Simulation summary

| Crystal | System | Method | Remark | Reaction energy of filling the O vacancy (negative if favourable) (from ½N2, charge 0 when empty and -1 when filled, Fermi level at the conduction band minimum) [eV] | Reaction energy of filling the O vacancy (negative if favourable) (from ½N2, charge +2 when empty and -1 when filled, Fermi level at the conduction band minimum) [eV] |
|---|---|---|---|---|---|
| single N-for-O substitution in a low-density model of amorphous InGaZnO4 at 5.24 g/cm³ | averaged over sites | HSE06 (relaxed in HSE06) | a learned potential made the glass; not checked against measurements, and a related check on crystals missed | 0.21 | -0.31 |